First-principles data

[r2SCAN with HSE06 band edges] B14 Ca1 Mg1 (Imma), C replacing B (CB), site 8h at 0 0.14 0.38: ε(+/0) − Ev = 1.74 eV, Ec − ε(+/0) = 0.03 eV